Simulation summary

## dissociative electron ionisation of an isolated ZrF(OH)3 molecule into Zr(OH)3⁺, atomic fluorine and 2 outgoing electrons
B2GP-PLYP-D3(BJ)//ωB97X-D3(BJ) results
remark: not checked against measurements
thermochemical reaction threshold ΔE(0 K): 13.03 eV

## gas-phase dissociative ionization e⁻ + HNEt2 → CH3CHNHCH2CH3 + H⁺ + 2 e⁻, parent molecule: diethylamine
r2SCAN-D4//ωB97X-D3(BJ) results
thermochemical reaction threshold ΔE(0 K): 17.24 eV

## the gas-phase dissociative ionization e⁻ + VCl3(SMe) → VCl3 + SMe⁺ + 2 e⁻
r2SCAN-D4//ωB97X-D3(BJ) results
remark: not checked against measurements
thermochemical reaction threshold ΔE(0 K): 11.70 eV

## gas-phase dissociative ionization e⁻ + SiH3(tBu) → SiH3 + tBu⁺ + 2 e⁻
ωB97M-V//ωB97X-D3(BJ) results
remark: not checked against measurements
thermochemical reaction threshold ΔE(0 K): 9.99 eV

## gas-phase DEA channel FeBr(CO) + e⁻ → FeBr⁻ + CO
PBE0-D3(BJ)//ωB97X-D3(BJ) results
remark: not checked against measurements
thermochemical reaction threshold ΔE(0 K): 0.15 eV

## gas-phase dissociative ionization e⁻ + i-C3F7OCH3 → CH3OC(CF3)2 + F⁺ + 2 e⁻, parent molecule: heptafluoroisopropyl methyl ether
r2SCAN-D4//ωB97X-D3(BJ) results
thermochemical reaction threshold ΔE(0 K): 22.10 eV

## gas-phase dissociative electron attachment e⁻ + pyrrolidine → C4H8N⁻ (SMILES [CH]1CCCN1) + H
PBE0-D3(BJ)//ωB97X-D3(BJ) results
remark: not checked against measurements
thermochemical reaction threshold ΔE(0 K): 4.13 eV

## gas-phase DEA reaction e⁻ + C2H4 → CH2⁻ + CH2, parent molecule: ethylene
PBE0-D3(BJ)//ωB97X-D3(BJ) results
remark: not checked against measurements
thermochemical reaction threshold ΔE(0 K): 6.67 eV

## gas-phase dissociative electron attachment e⁻ + RhCp2 → RhCp + Cp⁻
B2GP-PLYP-D3(BJ)//ωB97X-D3(BJ) results
remark: not checked against measurements
thermochemical reaction threshold ΔE(0 K): 2.30 eV

## gas-phase dissociative ionization e⁻ + SnMe2(OH)2 → SnMe(OH)2⁺ + CH3 + 2 e⁻
B2GP-PLYP-D3(BJ)//ωB97X-D3(BJ) results
remark: not checked against measurements
thermochemical reaction threshold ΔE(0 K): 10.03 eV

## gas-phase negative ion formation via e⁻ + TiHCl2 → TiCl2 + H⁻
B2GP-PLYP-D3(BJ)//ωB97X-D3(BJ) results
remark: not checked against measurements
thermochemical reaction threshold ΔE(0 K): 1.83 eV

## gas-phase electron-impact dissociative ionization AlS + e⁻ → Al⁺ + S + 2e⁻
ωB97M-V//ωB97X-D3(BJ) results
remark: not checked against measurements
thermochemical reaction threshold ΔE(0 K): 9.82 eV

## gas-phase dissociative ionization e⁻ + W(CO)5(NCMe) → W(CO)4(NCMe) + CO⁺ + 2 e⁻, NCMe: acetonitrile
B2GP-PLYP-D3(BJ)//ωB97X-D3(BJ) results
remark: not checked against measurements
thermochemical reaction threshold ΔE(0 K): 15.94 eV

## the gas-phase ion-pair formation e⁻ + nBuNH2 → CH3CH2CH2CH2NH⁺ (rearranged) + H⁻ + e⁻, parent molecule: butylamine
r2SCAN-D4//ωB97X-D3(BJ) results
remark: not checked against measurements
thermochemical reaction threshold ΔE(0 K): 8.57 eV

## reaction GeOI(g) + e⁻ → GeO⁻(g) + I(g)
B2GP-PLYP-D3(BJ)//ωB97X-D3(BJ) results
remark: not checked against measurements
thermochemical reaction threshold ΔE(0 K): 0.01 eV

## gas-phase dissociative ionization e⁻ + BMeF2 → BF2 + CH3⁺ + 2 e⁻
B2GP-PLYP-D3(BJ)//ωB97X-D3(BJ) results
remark: not checked against measurements
thermochemical reaction threshold ΔE(0 K): 14.36 eV